Crystal  Space group  Case  Method  Remark  Result
Cd$_2$SeS  I$\bar{4}$2d  (110) surface  r2SCAN  -  surface energy 0.41 J/m2
Mn2ZnAl6Sb6Te3  R3  gap: HSE06, wavelength: 248, thickness: 500  r2SCAN+rVV10 with independent particles and HSE06's gap, where absorption reaches 1 per μm  by direct transitions alone, 0.30 eV above the indirect gap  photon energy at which absorption reaches 1 per μm 2.28 eV